(1-102)-oriented α-phase Al2O3 (initially adsorbate-free) with 2 F substituted per O removed, at 1.6 O removed per nm², in-plane supercell area: 1.22 nm2
functional: HSE06//r2SCAN+rVV10
remark: a rebuilt layer, which a real surface needn't reach
surface-modification-induced change in vacuum level relative to the electrostatic potential at the slab center: 0.67 eV